Computed values

Crystal; Case; Method; Remark; Result
gas-phase reaction Hf(CH3O)(MeCp)2(CH3) + SiH(NH2)3 → HfH(MeCp)2(CH3) + Si(NH2)3(OCH3); "second reactant: a molecular model of a hydride on nitride; surface modeled: silicon nitride"; ωB97M-V//ωB97X-D3(BJ); "not checked against measurements; the saddle lies below the separated products; part of the path wasn't followed, so the barrier may be higher"; transition-state enthalpy at 298 K (relative to the separated reactants, singlet path) 11.3 kJ/mol
MoO2I2(ads) → MoOI2(ads) + O(ads) on Mo(321) at a NH precoverage of 12.6 nm⁻²; in-plane cell area 1.11 nm²; rev-vdW-DF2; "this method missed its lab check on clean surfaces' barriers; the barrier may be too high, as the path starts above the reactants' lowest state; the layer rearranges into a higher form than its reference, and a lower one may exist"; "energy of the transition state relative to the gas-phase reactant -3.03 eV; energy of the transition state less that on the clean surface, both relative to the gas 3.84 eV"